r2SCAN+rVV10 run on a single Na adatom on bare Ge(100), with buckled dimers (p(2×2)) (remark: this method missed its lab check on metal adatoms; it lies within the top layers, so is no ordinary adatom; may depend on the cell and k-mesh) finished: adatom binding energy relative to the free atom (negative = bound) = -2.130 eV
binary-encounter-Bethe (BEB) theory on G0W0 levels//ωB97X-D3(BJ) run on gaseous GaMe3(SMe2), name: (dimethyl sulfide)trimethylgallium (remark: this method missed its lab check) finished: total electron-impact ionization cross section at the peak = 23.7 Å²
rev-vdW-DF2 run on I atom on the mixed Ni/Si-terminated NiSi(111) surface carrying 7.8 extra Ni per nm², supercell area of 1.16 nm² (remark: this method missed its lab check on clean surfaces) finished: chemisorption or physisorption energy (negative if bound) = -3.32 eV, shift in adsorption energy vs. the clean surface (positive if weaker) = -0.52 eV
r2SCAN on HSE06 geometries run on zincblende GaP (F-43m), As dopant on a Ga site (As_Ga), charge -1, spin 1/2, about C3v symmetry, nucleus: P with 3 Ga at 2.33 to 2.35 Å and 1 As at 2.42 Å, 2.42 Å from the atom with the most spin, mean of 3 alike finished: spin-up minus spin-down electron count in the atom's Voronoi cell = 0.126 electrons
r2SCAN+rVV10 run on α-cristobalite SiO2(101) surface with 4.9 single silanol groups/nm², reaction Ga-O-H* + SiH3(NiPr2) → Ga-O-SiH3* + HNiPr2 (next cycle's ligand exchange; following O-H* + GaMe3 → O-GaMe2* + CH4 and then O-GaMe2* + H2O → O-GaMe(OH)* + CH4 and then O-GaMe(OH)* + H2O → O-Ga(OH)2* + CH4; the grafted Ga is bonded to one O and one OH of the surface), cell area 1.63 nm² (remark: the reference surface relaxed to a lower form; the starting fragment isn't quite the equation's) finished: highest occupied orbital energy E_HOMO of the unreacted slab (vacuum level at zero) = -7.65 eV, vacuum-referenced LUMO level of the slab prior to the reaction = -1.60 eV, highest occupied orbital energy E_HOMO of the reacted slab (vacuum level at zero, any gaseous product desorbed) = -7.40 eV, lowest unoccupied energy level of the product slab with respect to vacuum, without any gaseous by-product = -1.73 eV
GGA-PBEsol run on Nb on 1L 1T-ZrS2 (one adsorbed atom) (remark: the same calculation in r2SCAN+rVV10 missed its lab check on barriers) finished: adatom migration barrier for hopping in the most favorable direction = 1.361 eV
ωB97X-D3(BJ) run on gaseous Re((CH3)3CNH)F5 finished: dipole moment μ = 6.74 D
GGA-PBEsol run on a single Hf adatom at an A step (with a square microfacet) of Ru(0001) (remark: the same calculation in r2SCAN+rVV10 missed its lab check on metal adatoms) finished: E_ads at the step foot (vs. free atom, negative = bound) = -8.824 eV
LDA on r2SCAN+rVV10 geometries run on MFM capacitor at 0 V (ferroelectric: tetragonal P4mm PbZr0.5Ti0.5O3 (001), both electrodes: Au (001)), 17 cation planes thick, ending in PbO, ordered alloy, fcc Au strained to fit the film, abrupt single-domain model (remark: the same calculation in HSE06 missed its lab check) finished: n-type SBH (polarization away from the interface) = 1.88 eV, conduction-band offset from the electrode Fermi level (P toward the interface) = 0.78 eV, p-type Schottky barrier with polarisation pointing away from the interface = 0.48 eV, Φp (P pointing toward the interface) = 1.58 eV
r2SCAN+rVV10 run on initially bare anatase TiO2(001), after replacing 7.0 O per nm² by 2 F each, 1.28 nm² cell (remark: from a provisional projection; the starting surface has a lower form) finished: baseline mean ICOHP per surviving Ti–O back bond, prior to modification, surface Ti that goes on to bond 1 added F = -4.18 eV, bond-averaged ICOHP for intact back bonds from surface Ti with 1 added F to neighboring O, after modification = -4.60 eV
r²SCAN run on Fe segregant at the Σ11 (113)[1-10] STGB in fcc Cu, solute swapped for a Cu atom 1.2 Å from the plane of the boundary, one per 0.85 nm² of boundary area (remark: this method missed its lab check) finished: E_seg relative to a substitutional site in bulk Cu (negative if bound) = -0.03 eV
G0W0@ωB97X-D3(BJ)//ωB97X-D3(BJ) run on gaseous NbF3Cl2, name: dichlorotrifluoroniobium (remark: not checked against measurements) finished: negative of the energy of occupied level 7 relative to vacuum, counted from the highest, degenerate levels grouped = 15.1 eV, negative of the energy of occupied level 8 relative to vacuum, counted from the highest, degenerate levels grouped = 15.4 eV, negative of the energy of occupied level 9 relative to vacuum, counted from the highest, degenerate levels grouped = 16.5 eV, negative of the energy of occupied level 10 relative to vacuum, counted from the highest, degenerate levels grouped = 16.9 eV, negative of the energy of occupied level 11 relative to vacuum, counted from the highest, degenerate levels grouped = 17.2 eV, negative of the energy of occupied level 12 relative to vacuum, counted from the highest, degenerate levels grouped = 17.7 eV
r2SCAN+rVV10 run on uncovered (100) face of Si0.5Ge0.5, reconstructed into asymmetric dimers with primitive (2×2) periodicity, Cl atom (in BCl2; bonded to B; one of 2 alike) of reacted BCl3 (split into BCl2 (on Ge) and Cl (on Si)), surface coverage 0.82 nm⁻² (remark: one random arrangement of the alloy; other products may be lower) finished: bond length d(Cl-B) = 1.74 Å, vertical distance above the highest heavy atom of the adsorbate-free surface = 2.4 Å
LAK on r2SCAN geometries run on amorphous Ga-Zn oxide (Ga:Zn = 5:1), Ga atom (bonded to 5 O at 1.89 to 1.99 Å), defect-free, quenched sample 4 (remark: such values missed their lab check; a learned potential made the glass) finished: ⁷¹Ga quadrupolar coupling constant C_Q = 8.6 MHz
HSE run on wurtzite GaN (P63mc), Cd on Ga's site next to Mn on Ga's site, charge 0, spin 3/2, about Cs symmetry, nucleus: Ga with 4 N at 1.94 to 1.97 Å, 3.17 Å from the atom with the most spin, mean of 2 alike (remark: the isotropic part lacks core polarization) finished: ⁶⁹Ga isotropic hyperfine coupling = 13.2 MHz, dipolar hyperfine coupling T(⁶⁹Ga) (A∥ = A_iso + 2T) = 0.76 MHz
HSE run on O vacancy close to the GaAs(110)/HfO2 interface, 5.4 Å into amorphous HfO2 from interface 1, the upper GaAs(110) face against HfO2, site bonded to 3 Hf (remark: one site in one model) finished: integrated spin density in charge state +2 = 0.00 μ_B, R_min(Hf-Hf) across the vacancy (charge +2) = 3.35 Å
r2SCAN on HSE06 geometries run on 2H-AlN, complex of a Mg dopant on an Al site and a Mg dopant on an Al site (Mg_Al–Mg_Al), q = 0, S = 1, approx. Cs point group finished: total spin population on the Al atoms = -0.01 electrons, total spin population on the Mg atoms = 0.05 electrons, total spin population on the N atoms = 1.96 electrons
HSE run on N on Si's site near the interface of pseudomorphic Si0.75Ge0.25 on Si(001), Si side of interface 1, 0.3 Å in, site bound to 4 Si (remark: one site in one model) finished: integrated spin density in charge state 0 = 1 μ_B, minimum bond length at the N atom (N–Si bond), charge state 0 = 1.831 Å, IAO charge of the N atom, charge state 0 = -0.96 e, Hirshfeld spin moment of the Si atom carrying the most spin, charge state 0 = 0.48 μ_B
ωB97M-V/SMD//B3LYP-D4 run on MoO2(OH)–OMoO2OH + H2O (aqueous Mo–O cleavage, MoO3 cluster model), hydrolysis pathway, in pure water, 4 extra water molecules treated explicitly (remark: this method missed its lab check; the change with temperature is unreliable; the metal has fewer neighbors than in many solids, so may react far more easily than its film; the metal may hold too few waters; ωB97M-V's barriers on metals are below measured ones; forms with a further bridge, which can be much lower, were left out) finished: ΔG‡ at 80 °C (maximum rise in G from the reactants or any prior minimum) = 35.5 kJ/mol, decadic logarithm of the Eyring–Polanyi rate per bond in s⁻¹ at 80 °C in neat water = 7.6, ΔG‡ at 160 °C (maximum rise in G from the reactants or any prior minimum) = 54.1 kJ/mol, decadic logarithm of the Eyring–Polanyi rate per bond in s⁻¹ at 160 °C in neat water = 6.4
r2SCAN+rVV10 on rescaled r2SCAN geometries run on TiSi2 (Cmcm), He trapped at a vacancy of Ti, He adjacent to 10 Si (remark: not checked against measurements) finished: Eb of interstitial He to the vacancy (no ZPE, Eb > 0 for attraction) = 2.98 eV, He–vacancy binding energy (relative to interstitial He, positive for attraction, with r2SCAN ZPE correction) = 3.02 eV
r2SCAN molecular dynamics run on Si(111) with an on-top H monolayer (one per top Si) plus an additional 1.7 HF per nm², recoil ejection of Si(SiH)F2 from the surface, T = 0 K, supercell area 1.15 nm², one trajectory following a 24.88 eV outward normal recoil of the whole Si(SiH)F2 species, with its Si atom 2.98 Å deeper than the topmost atom and 3 Si–Si bonds to the surface finished: net spin moment inside the atomic spheres of the Si(SiH)F2 at 7.59 fs = 0.00 μ_B, net spin moment inside the atomic spheres of the Si(SiH)F2 at 15.17 fs = 0.00 μ_B, net spin moment inside the atomic spheres of the Si(SiH)F2 at 22.83 fs = 0.00 μ_B, net spin moment inside the atomic spheres of the Si(SiH)F2 at 30.54 fs = 0.00 μ_B, net spin moment inside the atomic spheres of the Si(SiH)F2 at 39.55 fs = 0.50 μ_B, net spin moment inside the atomic spheres of the Si(SiH)F2 at 48.66 fs = 0.43 μ_B
LAK on r2SCAN geometries run on non-crystalline In–Ga–Zn oxide with [In]:[Ga]:[Zn] = 4:1:1, O atom (bonded to 2 In and 1 Ga; 3.36 Å from the defect) at an O vacancy (charge 0; the missing O was bonded to 2 In, 1 Ga and 1 Zn; nearest metals Zn at 1.7 Å, Ga at 2.0 Å, In at 2.4 Å, In at 2.6 Å and Ga at 3.2 Å) (remark: such values missed their lab check; a learned potential made the glass) finished: ¹⁷O quadrupole coupling C_Q (eQV_zz/h) = 5.61 MHz
HSE06 on r2SCAN geometries run on V-doped InGaZnO4 (R3m, 11.1% of Zn sites substituted, 1.4×10²¹ cm⁻³), gallium and zinc occupying different crystal layers, neutral dopant superlattice, r2SCAN cell parameters of the undoped host, SOC excluded (remark: not checked against measurements) finished: Fermi energy measured from the bottom of the conduction band = 1.338 eV
HSE06-D3(BJ)//r2SCAN+rVV10 with a ωB97M-V cluster correction run on (0001) face of beta-Si3N4 carrying 6.0 NH2 and 6.0 NH groups per square nanometer, etch step (*N)Si(OH)3 + H2O(g) → *NH + Si(OH)4(g) (H2O breaking the last Si-N back bond, with a neighbouring group of the surface as the proton's relay; once the site has reacted with 2 H2O), cell area 1.50 nm² (remark: r2SCAN+rVV10 missed its lab check on barriers; a lower path may exist) finished: E_act (adsorbed reactants → TS) = 1.93 eV, TS energy relative to isolated reactants = 1.38 eV, ΔE‡_rev (adsorbed products → TS) = 2.54 eV